Formula	Case	Theory	Remark	E_act vs. separately adsorbed reactants [eV]
reaction Ru(Me-amd)2* + O* → Ru(CH3NC(CH3)NCH2)(Me-amd)* + OH* on Ru(10-15)	Me-amd: N,N'-dimethylacetamidinate	r2SCAN+rVV10//rev-vdW-DF2	the same calculation in rev-vdW-DF2 missed its lab check; the barrier may be far too high, as the path may not begin at the reactant's lowest pose	1.86
the reaction Mo(CH2CHCH2)Cp(CO)2* + O* → Mo(cyclo[CCHCHCHCH])(CH2CHCH2)(CO)2* + OH* on Mo(110) precovered with 4.6 O per nm²	1.75 nm² cell	r2SCAN+rVV10//rev-vdW-DF2	the same calculation in rev-vdW-DF2 missed its lab check on clean surfaces' barriers; the barrier may be too high, as the path starts above the reactants' lowest state	2.23
reaction Rh(hfac)* + O* → Rh(CF₃C(O)CC(CF₃)O)* + OH* on Rh(100)	hfac: hexafluoroacetylacetonate	rev-vdW-DF2	this method missed its lab check; a bond is so stretched that an adsorbate may be little more than its pieces; the barrier may be too low, as DFT didn't follow the whole path	1.20
reaction Ir(EtCp)(chd)* + O* → Ir(cyclo[C(CH2CH2)CHCHCHCH])(chd)* + OH* on Ir(100)	chd: 1,3-cyclohexadiene	rev-vdW-DF2	this method missed its lab check; an adsorbed state has a lower form, perhaps behind a barrier	1.12